Compound; Symmetry; System; Theory; Remark; Result; experimental value
AlIn2Cu3O6(100); C2/m; film thickness 14.3 Å; DFT (PBE); -; E_vac − E_CBM 5.50 eV; -
SrCaRu2O6; I-42m; -; MACE-MPA-0 (machine-learned potential); -; highest phonon frequency at q = 0 for the cell used in the calculation 620.3 cm-1; -
ZnCd2Cl6; C2/m; -; PBEsol+D3(BJ); doubtful; direction-averaged hole mass m_h (harmonic mean) 1.676 m_e; -
alpha-Bi2SeO5; Aem2; neutral oxygen vacancy (site 1 of 6), 32 atoms/cell; B3LYP; -; "theoretical width of the largest electronic gap close to E_F 2.912 eV; theoretical energy of the lowest unoccupied state relative to the highest occupied state 2.912 eV"; -
Co2ThSi2; I4/mmm; -; rVV10; -; theoretical bandgap 0.00 eV; -
GeSi4C4Sn; P3m1; substitutional boron impurity at the carbon site (site 1 of 4), site fraction 1/12; DFT (r2SCAN); doubtful: it includes the strain energy of another functional's geometry; substitution energy -0.22 eV; -
ZrSnHf2Si4O16; Immm; neutral O vacancy (site 2 of 5), 24-atom cell, from the pure elements; r²SCAN+rVV10; -; formation enthalpy 6.38 eV; -
Sn3CuO4; P4mm; substitutional bismuth impurity at the copper site, site fraction 1/4; DFT (LDA); doubtful: the average over energy may be far from the value at the Fermi level itself, and can even change the other way; electronic density of states near the Fermi level (within about 0.4 eV) 0.114 states/eV per atom; -
Al2Ga4P3N3; C222; -; DFT (r2SCAN); -; "density 4.287 g/cc; nearest-neighbor distance averaged over all atoms 2.051 Å; cell length a 4.972 Å; cell parameter along the b axis 14.64 Å; c-axis length 4.976 Å; N–neighbour distance averaged over the 4 closest atoms 1.991 Å"; -
ordered Hf0.5Zr0.5Si; -; (100) slab, slab thickness of about 11 Å, indexed in the ordered cell, Zr atoms nearest the surface replaced with Ti; DFT (PBEsol); -; electron work function 4.04 eV; -
PbSrCs2F6; Fm-3m; -; r²SCAN+rVV10; -; CBM effective mass 0.94 m_e; -
VTaN; P4/nmm; -; DFT (r2SCAN); -; electronic density of states near the Fermi level (within about 0.4 eV) 0.457 states/eV per atom; -
ReFeTh2B8; Amm2; -; DFT (PBEsol); -; magnetic moment per atom 0.10 Bohr magnetons per atom; -
TaSe2; -; 2D sheet; DFT (PBEsol); -; electron work function 5.54 eV; -
PbCdO2; P4mm; 2D sheet, 2-layer slab; PBE0@PBE; doubtful; valence band maximum below the vacuum level 5.35 eV; -
HfGeSi4N8; I-4; -; DFT (PBE); doubtful; direction-averaged hole mass m_h (harmonic mean) 2.253 m_e; -
GeSi2N4; Cc; neutral N vacancy (site 4 of 4), 28-atom cell, from the pure elements; PET-OMat-S (machine-learned potential); -; formation enthalpy 3.60 eV; -
CuSnO2; P4mm; Li substituting for Cu, 1 in 8; PBE+D3(BJ); -; substitution energy -2.51 eV; -
MoNbSe2Te2; P-6m2; substitutional arsenic impurity at the tellurium site, site fraction 1/8; SevenNet-l3i5 (machine-learned potential); doubtful: it includes the strain energy of another functional's geometry; substitution energy 0.07 eV; -
ordered In0.5Ga0.5Te(11-20); R-3m; film thickness 8.6 Å; DFT (PBE); -; "nearest-neighbor distance averaged over all atoms 2.900 Å; geometric slab thickness excluding atomic radii 8.230 Å; shortest interatomic distance 2.849 Å"; -
Ca2PI(11-20); R-3m; film thickness 12.9 Å; DFT (PBE); -; theoretical smallest direct gap 1.562 eV; -
NbHfC2; P4/mmm; substitutional tantalum impurity at the hafnium site, site fraction 1/8; DFT (PBEsol); -; electronic density of states near the Fermi level (within about 0.4 eV) 0.287 states/eV per atom; -
monoclinic Cr3S4(001); -; film thickness 5.4 Å; PW91; doubtful; electron work function 5.24 eV; -
orthorhombic SnAg3; -; substitutional antimony impurity at the tin site, with 12.5% antimony; DFT (PBEsol); -; "cell length a 4.759 Å; cell parameter along the b axis 5.963 Å; c-axis length 5.140 Å; mean dopant-site bond length (CN = 12) 2.977 Å; atomic volume change ΔΩ/Ω_0 0.410 %"; -
HfSiC2; R3m; -; rev-vdW-DF2; -; theoretical smallest direct gap 1.246 eV; -
ordered Cd0.25Zn0.75O(11-20); P3m1; film thickness 6.7 Å; DFT (PBE); -; E_vac − E_CBM 4.80 eV; -
FeCrO3; R32; substitutional manganese impurity at the chromium site, site fraction 1/8; SCAN; -; "total spin moment m_s of the cell 0.994 Bohr magnetons; maximum spin magnetic moment on a single atom 3.985 Bohr magnetons"; -
Al2O3(0001); P3121; film thickness 8.3 Å; DFT (PBEsol); -; "nearest-neighbor distance averaged over all atoms 1.711 Å; geometric slab thickness excluding atomic radii 6.784 Å; shortest interatomic distance 1.669 Å"; -
ordered In0.25Al0.75As(010); Cm; film thickness 8.2 Å; DFT (r2SCAN); doubtful: it includes the strain energy of another functional's geometry; surface energy per unit area 0.68 J m-2; -
Si6C5Ge; Pmm2; -; DFT (r2SCAN); -; electronic density of states near the Fermi level (within about 0.4 eV) 0.073 states/eV per atom; -
ordered InP0.5Sb0.5; P3m1; -; DFT (LDA); -; average volume per atom 29.1 Å^3/atom; -
4H-ZnS(11-20); -; film thickness 7.7 Å; DFT (PBE); -; theoretical bandgap 2.58 eV; bulk ZnS (4H, P63mc): band gap = 3.85 eV